## low-density non-crystalline InGaZnO4 (mass density 4.75 g/cm³), O atom (bonded to 2 In, 1 Ga and 1 Zn at 1.85 to 2.37 Å), non-defective cell, melt-quench realization 5
LAK on r2SCAN geometries results
remark: such values missed their lab check; a learned potential made the glass
quadrupole coupling C_Q of ¹⁷O: -2.01 MHz

## amorphous Ga-Zn-O with Ga:Zn = 1:1, O atom (bonded to 2 Ga and 1 Zn; 2.93 Å from the defect) at interstitial H (charge -1; as H on metal; nearest metals Ga at 1.6 Å, Zn at 2.4 Å, Ga at 3.0 Å, Ga at 3.2 Å and Zn at 3.3 Å)
HSE06 on r2SCAN geometries results
remark: such values missed their lab check; a learned potential made the glass; usually not the lowest form at this charge
quadrupole coupling C_Q of ¹⁷O: 5.15 MHz